DFT results

formula & space group & system & functional & result \\
\hline
trigonal ordered MoSe1.2Te0.8 & P3m1 & using the Hf5Se6Te4 cell parameters & rev-vdW-DF2 & average distance from each atom to its closest neighbor 2.682 Å; average nearest-neighbor distance at the 6-coordinate Mo site 2.696 Å \\
Ga3AlAs2Bi2 & Pm & +2% biaxial strain in the (001) plane, other dimensions held & PBE & average distance from each atom to its closest neighbor 2.602 Å; shortest Al–X distance (X in the first shell) 2.615 Å; largest Al–ligand distance in the first coordination shell 2.809 Å \\
rhombohedral RuCo3Ni & R3m & using the FeCo3Ni cell parameters & r²SCAN & average distance from each atom to its closest neighbor 2.455 Å; average nearest-neighbor distance at the 12-coordinate Ru site 2.531 Å \\
Hg5Se2Te3 & I-4m2 & on the lattice of Cd5Se2Te3 & PBEsol & average distance from each atom to its closest neighbor 2.721 Å; average nearest-neighbor distance at the 4-coordinate Hg site 2.743 Å \\